Simulation summary

According to PBEsol, Bi substituting for Sb in LaNiSb (P63/mmc) (1 in 8) has an electronic density of states near the Fermi level (within about 0.4 eV) of 0.591 states/eV per atom.
According to HSE06, Au5SnAs2 (Immm) has an E_f of 0.13 eV atom⁻¹.